DFT results

In₂Al₂N₃Sb (space group Pm), +3% (100) biaxial strain by DFT (PBEsol) → density of states within about 0.2 eV of the Fermi level 0.189 states/eV per atom, energy relative to the unstrained cell 16.01 meV/atom, mean in-plane stress, positive in tension 4.932 GPa